monoclinic WO2 [P21/c], on the lattice of HfO2 by PBE -> mean distance to the nearest neighbour 2.088 Å, mean distance from the W site to its 7 nearest neighbours 2.157 Å
ordered Hf0.5Ti0.5AsBr, isolated sheet, +4% biaxial strain in its plane by PBE+U (remark: doubtful) -> electron affinity 3.8 eV
trigonal Zn3S2Se [P3m1], at 6 GPa by SevenNet-0 (machine-learned potential) (remark: without LO-TO splitting) -> top optical phonon 314 cm-1
tetragonal Al3PAs2 [I-4m2], +1.5% uniaxial strain along [100] by PET-MAD-S 1.6+D3(BJ) (machine-learned potential) -> volume 22 Å³/atom
monoclinic HfWMo2N4 [P2/m], at 2 GPa by PBE -> volume 10 Å³/atom
cubic TiCo2Mn [Fm-3m] by PBEsol -> net moment 1.2 μB/atom
ordered Hf0.5Zr0.5S2, isolated sheet, +3.6% uniaxial strain along a shortest lattice vector by PBE -> electron affinity 5.2 eV
ordered WSe1.5S0.5, isolated sheet, -1% biaxial strain in its plane by GFN1-xTB (tight binding) -> lowest optical phonon at the zone centre (negative if imaginary) 92.77 cm⁻¹
monoclinic SiO2 [C2] by PBE -> mean electron mass 0.58 m_e; vs measured: SiO2 (amorphous): electron mass 0.5 m_e (film, tunnelling effective mass, thermally grown thin oxide, Fowler-Nordheim tunnelling)
rhombohedral Ga2O3 [R-3] by LDA -> energy of formation -2.1 eV/atom; vs measured: Ga2O3 (C2/m): formation enthalpy -1080 kJ/mol, or -2.24 eV/atom (298 K)
tetragonal SiHfCN [P4/mmm] by RPBE -> volume 12 Å³/atom
Ruddlesden-Popper Sr2SnO4 [I4/mmm], +1.6% biaxial strain in the (110) plane by PET-OMAD-S (machine-learned potential) -> volume 15 Å³/atom